[r2SCAN] SrMgO2 [No. 129]: theoretical band gap = 3.78 eV
[PBEsol] La2Ru2GeSi [P4mm], at 4 GPa: volume = 20.1 Å³ per atom